Calculated properties

[GGA-PBEsol] Fe3Pt, (100) slab, thickness ~7 Å, Mo replacing the outermost Fe atoms: magnetic moment per atom = 0.8 μB per atom
[HSE] Fe5Ni (space group C2/m), (0 1 0) surface, 14.6 Å thin film (remark: not the ground state; doubtful: it includes the strain energy of another functional's geometry): surface formation energy = 0.5 J/m2